Simulation summary

| formula | space group | case | method | remark | WF [eV] |
|---|---|---|---|---|---|
| Co (cobalt metal) | P63/mmc | (0 1 -1 10) surface plane, stepped surface with (0001) terraces, unreconstructed | RPBE on rescaled PBEsol geometries | not checked against measurements | 4.50 |